{"compound": "a-HfO₂ with a surface OH coverage of 6.7 per nm²", "system": "reaction C3H9OSi* + H* → C3H10OSi at a full inhibitor layer of (dimethylamino)trimethylsilane (bound by SiMe3(NMe2) + H* → SiC3H9* + C2H7N; 2.5 per nm²), 1.19 nm² supercell", "method": "transition-state theory on optB88-vdW//r2SCAN+rVV10", "remark": "r2SCAN+rVV10 missed its lab check on layers' densities and losses; one patch of a glass that a learned potential made", "forward Arrhenius activation energy at 250 °C [eV]": 0.65, "decadic logarithm of the rate constant for the forward step in s⁻¹ at 250 °C": 6.2, "EA (Arrhenius) for volatile product desorption at 250 °C [eV]": 1.45, "250 °C desorption rate constant of the gaseous product, as log10(k/s⁻¹)": 4.5}
{"compound": "a-Al₂O₃ with a surface OH coverage of 7.2 per nm²", "system": "reaction C6H5FN* + H* → FC6H4NH2 at a full inhibitor layer of FC6H4NH2 (bound by FC6H4NH2 + OH* → C6H5NF* + H2O; 3.6 per nm²), 1.11 nm² supercell", "method": "transition-state theory on HSE06-D3(BJ)//r2SCAN+rVV10", "remark": "r2SCAN+rVV10 missed its lab check on layers' densities and losses; one patch of a glass that a learned potential made; the slab has a lower form", "forward Arrhenius activation energy at 250 °C [eV]": 0.80, "decadic logarithm of the rate constant for the forward step in s⁻¹ at 250 °C": 5.1, "log10(k_−1/s⁻¹) for the reverse step at 250 °C": 6.9, "EA (Arrhenius) for volatile product desorption at 250 °C [eV]": 1.11, "250 °C desorption rate constant of the gaseous product, as log10(k/s⁻¹)": 7.7}